Crystal, Space group, Method, Result
Ge3MoF9, Cc, r²SCAN+U, effective hole mass along a direction tilted 5° from the normal to the a–b plane 4.1 m_e; hole effective mass along b 20 m_e; hole effective mass mh* at 5° from [100] 26 m_e
RbAlAs2O7, P-1, DFT-r2SCAN, hole effective mass at 6° from the b axis 3.6 m_e; effective hole mass along a direction tilted 7° from the normal to the a–b plane 6.6 m_e; hole effective mass mh* at 12° from [100] 21 m_e
Cs2RbKBr4, P2/m, r²SCAN+rVV10, hole effective mass mh* at 4° from [100] 3.3 m_e; hole effective mass along b 3.5 m_e; effective hole mass along a direction tilted 4° from the normal to the a–b plane 3.6 m_e
LaCuF6, R-3m, DFT-r2SCAN, effective mass of holes in the a–b plane 9.7 m_e; hole mass parallel to the c-axis 6.2 m_e
LaAlGeO5, C2/c, DFT-r2SCAN, effective hole mass along a direction tilted 18° from the normal to the a–b plane 2.0 m_e; hole effective mass mh* at 18° from [100] 7.0 m_e; hole effective mass along b 7.7 m_e
CaGeSeO6, P312, DFT-r2SCAN, effective mass of holes in the a–b plane 11 m_e; hole mass parallel to the c-axis 6.3 m_e
TaOCl2, C2/m, r²SCAN+rVV10, hole effective mass at 6° from the normal to the bc plane 17 m_e; hole effective mass along b 19 m_e; hole effective mass at 6° from the c axis 23 m_e
Ag2TiF8, P-3m1, DFT-r2SCAN, effective mass of holes in the a–b plane 17 m_e; hole mass parallel to the c-axis 0.21 m_e
Cs2BaCl4, Pbam, r²SCAN+rVV10, hole effective mass along b 8.9 m_e; hole mass parallel to the c-axis 11 m_e; mh* (∥ a) 11 m_e
Na2CoSe2, Ibam, DFT-r2SCAN, hole mass parallel to the c-axis 0.93 m_e; mh* (∥ a) 1.8 m_e
SrCa2MnBr8, P2/m, r²SCAN+U+rVV10, hole effective mass at 6° from [101] 4.7 m_e; hole effective mass along b 9.4 m_e
KHI, R3m, r²SCAN+rVV10, effective mass of holes in the a–b plane 2.1 m_e; hole mass parallel to the c-axis 2.7 m_e
RaSrGa4O8, Imm2, DFT-r2SCAN, mh* (∥ a) 2.5 m_e; hole mass parallel to the c-axis 6.3 m_e; hole effective mass along b 8.3 m_e
Li2FeCl4, Imma, r²SCAN+U, hole effective mass along b 8.8 m_e
Li2MnP2O7, P21/c, r²SCAN+U, hole effective mass along b 9.2 m_e; hole effective mass at 4° from the c axis 16 m_e; hole effective mass at 4° from the normal to the bc plane 17 m_e
C18H22CuN4O6, P-1, r²SCAN+rVV10, effective hole mass along a direction tilted 18° from the normal to the a–b plane 40 m_e